ordered AlAs0.75P0.25 (#215) by GGA-PBEsol → atomic volume 22 Å^3/atom
NiGe, film, in (001) orientation,, thickness of about 12 Å, with substitution of the outermost Ge by Al by r²SCAN → DOS within ~0.2 eV of EF 0.313 states/eV per atom
Sb2Te3 (R-3m), neutral Te vacancy (6-fold site), 35-atom cell, Sb-rich by DFT-LDA (remark: doubtful: it includes the strain energy of another functional's geometry) → formation energy E_f 1.9 eV
HfSnO4 (#11), neutral Hf vacancy defect (VHf), relative to the pure elements, supercell of 24 atoms by DFT-LDA → formation energy E_f 17.8 eV
ScInGa2O6 (#146) by GGA-PBE → electron effective mass m* 0.28 m_0
Tl3SbS3 (#160), neutral Sb-on-S antisite (SbS), 28 atoms/cell by r²SCAN → calculated maximum gap around the Fermi energy 0.581 eV, calculated HOMO-LUMO gap 0.000 eV [observed: undoped Tl3SbS3 (R3m): band gap = 1.48 eV (direct)]
Pb3ZrTi2O9 (P4mm), neutral O vacancy (site 4 of 6), 30-atom cell, from the pure elements by DFT-LDA (remark: doubtful: it includes the strain energy of another functional's geometry) → formation energy E_f 5.6 eV
TaW3Se4Te4 (P3m1), Sb substituting for Te (site 2 of 4), 1 in 12 by PET-OMat-S (machine-learned potential) (remark: doubtful: it includes the strain energy of another functional's geometry) → ΔE_sub 0.8 eV
ordered KBr0.5Cl0.5 (#123), neutral Cl vacancy defect (VCl), 32 atoms/cell by r²SCAN → total magnetization of the cell 1.003 Bohr magnetons, maximum atom-resolved spin moment 0.011 Bohr magnetons
Mg6Zn3CdO10 (#6) by HSE (remark: doubtful: it includes the strain energy of another functional's geometry) → mixing enthalpy with respect to R-3m Mg3Zn2O5 and R-3m Mg3Cd2O5 14.57 meV/atom
3R-GaSe, isolated sheet, 2L by r2SCAN+rVV10 → conduction band minimum below the vacuum level 3.8 eV [observed: GaSe (phase not stated): electron affinity = 3.35 eV]
NbP (P-6m2), (11-20) surface, 10.0 Å film by GGA-PBE → DOS within ~0.2 eV of EF 0.583 states/eV per atom
CsK3Pt2C4 (#156) by GGA-PBE (remark: doubtful) → directional harmonic mean hole mass ⟨1/mh*⟩⁻¹ 0.501 m_0
Ge5Si (#44) by GGA-PBE → a-axis length 4.042 Å, unit cell dimension b 12.12 Å, unit-cell edge length c 5.707 Å, mass density 4.650 g/cm3, ⟨dNN⟩ 2.453 Å, closest contact distance among atoms other than hydrogen 2.432 Å
HfSnSi2O8 (#119) by HSE06@PBE → calculated band-gap energy 4.8 eV
alpha-SnS(010) surface (#62), t_film = 8.1 Å by GGA-PBEsol → conduction band minimum below the vacuum level 4.1 eV [observed: SnS (Pnma): electron affinity = 3.65 eV (single crystal, 300 K, XPS and IPES)]
WMoC(010) surface (#18), t_film = 10.5 Å by GGA-PBE → DOS within ~0.2 eV of EF 0.703 states/eV per atom
HfMoCN (P3m1), neutral Hf vacancy, 36-atom cell, from the pure elements by r2SCAN+SOC (remark: doubtful: it includes the strain energy of another functional's geometry) → formation energy E_f 2.6 eV
Ti3MoN2(010) surface (#44), t_film = 6.2 Å by r²SCAN → surface energy 2.0 J/m^2
CoNiSi4(11-20) surface (#166), t_film = 5.7 Å by DFT-LDA → WF 5.0 eV
face-centered cubic Co(111) surface, t_film = 8.1 Å by optB88-vdW → magnetic moment per atom 1.7 μ_B/atom
WIr2 (#227) by r²SCAN → atomic volume 15 Å^3/atom
CuSbS2(100) surface (#31), t_film = 7.7 Å by GGA-PBE → WF 4.5 eV [observed: CuSbS2 (Pnma): work function = 4.82 eV (surface cleaned in vacuo, no thermal treatment, Sb- and S-rich surface, XPS)]
GaSb (#156), neutral Ga vacancy defect (VGa), 36 atoms/cell by SCAN (remark: doubtful) → total magnetization of the cell 0.250 Bohr magnetons, maximum atom-resolved spin moment 0.028 Bohr magnetons
MoNbN2 (#187), neutral Nb-on-Mo antisite (NbMo), 36 atoms/cell by GGA-PBE → average outward breathing displacement of the defect's nearest neighbours 0.011 Å, greatest distance moved by any host atom 0.011 Å
LiAlSe2 (#122) by RPBE → E_f -1.1 eV/atom
Y3Au3Sb4 (#220), neutral Au-on-Sb antisite (AuSb), 40 atoms/cell by r²SCAN → calculated maximum gap around the Fermi energy 0.373 eV, calculated HOMO-LUMO gap 0.000 eV
Zr4TaC5 (#139) by GGA-PBE → DOS within ~0.2 eV of EF 0.200 states/eV per atom
ordered HgS0.5Se0.5(010) surface (#8), t_film = 6.4 Å by GGA-PBE → ionization potential 5.6 eV
Ba4TiFeTa2O12 (#139) by WC → magnetic moment per atom 0.2 μ_B/atom
Mo2VS4Se2 (#8), isolated sheet, 2L by PBE+D3(BJ) → DOS within ~0.2 eV of EF 0.403 states/eV per atom, spin polarization P close to the Fermi level -9.77 %, maximum atom-resolved spin moment 0.447 Bohr magnetons
CaPd5 (#191), Sr-on-Ca substitution (SrCa), substitution level 1/6 by GGA-PBE → DOS within ~0.4 eV of EF 0.818 states/eV per atom